Se$_2$SnTe$_2$Zr (Pm, No. 6) was studied in rVV10, where its density of states N(E) averaged over approximately E$_F$ ± 0.4 eV equals 0.453 states/eV per atom and its maximum zone-centre phonon frequency ω$_{max}$ of the modelled cell equals 219.2 cm⁻¹. Within PBEsol, MoRu$_2$Ta$_4$W (Amm2, No. 38) is found to have a Θ$_D$ (elastic) of 369.8 K. Within PBEsol, Ga5P3As2 (I-4m2) is found to have a calculated direct gap E$_g$,dir of 1.165 eV. In the lab, GaP0.6As0.4 (alloy, F-43m) shows a smallest direct gap of 2.16 eV (polycrystal, 1e+17 carriers per cm³, 300 K, electroreflectance). Within AM05, CdS$_{16}$W$_4$Zn$_3$ (P2, No. 3) (remark: doubtful: it includes the strain energy of another functional's geometry) is found to have a formation energy of -0.44 eV/atom. Ag$_2$BiGaS$_4$ (I$\bar{4}$, No. 82) was studied in EV93, where its electron band mass equals 0.76 m0. Within PBEsol, AgMgO$_6$SSe (Cm, No. 8) is found to have a formation energy of -1.20 eV/atom. Within optB88-vdW, PtSSe$_3$Ti (Pm, No. 6) is found to have a formation energy of -0.82 eV/atom. Within BLYP, Br$_2$CsIn (R$\bar{3}$m, No. 166) (+0.75% equibiaxial strain in (0001)) is found to have a strain energy of 0.261 meV atom⁻¹ and an average of the two in-plane principal stresses (tension taken as positive) of 0.119 GPa. MgO$_3$Zn$_2$ (P3m1, No. 156) was studied in LDA, where its volume equals 11.4 A^3/atom. Within N12, MoS$_5$TeV$_2$ (P3m1, No. 156) is found to have a density of states N(E) averaged over approximately E$_F$ ± 0.2 eV of 0.529 states/eV per atom, a spin polarization near the Fermi level of -34.62 % and a max. atomic spin moment m$_s$ of 0.656 μ_B. Ba$_2$Ge$_3$Mn$_4$Pb (Amm2, No. 38) was studied in PBEsol, where its average nearest-neighbor distance around Pb (CN = 4) equals 2.653 Å. Ga$_5$N$_2$P$_3$ (Imm2, No. 44) was studied in PBEsol (remark: without LO-TO splitting), where its highest phonon wavenumber at q = 0 (without LO–TO splitting) equals 567 cm⁻¹. Ba$_2$IrNZn (P4/mmm, No. 123) was studied in SevenNet-l3i5 (machine-learned potential), where its bulk modulus K equals 60 GPa. ordered Mg$_{0.4}$Zn$_{0.6}$O (I4/mmm, No. 139) (+1% equibiaxial strain in (001)) was studied in TASK, where its calculated bandgap energy equals 3.21 eV. When Mg0.4Zn0.6O (alloy, wurtzite, P63mc) is measured, the optical gap is 4.35 eV (film, 298 K, approximate, excitonic absorption edge, barrier layers, optical transmittance). Within LDA, AlIn$_3$P$_2$Sb$_2$ (P3m1, No. 156) (cell parameters taken from Ga$_3$AlP$_2$Sb$_2$) is found to have a calculated bandgap energy of 0.00 eV. BaRh$_2$Sb (R$\bar{3}$m, No. 166) was studied in HSE06 (remark: without LO-TO splitting), where its highest phonon wavenumber at q = 0 (without LO–TO splitting) equals 213 cm⁻¹.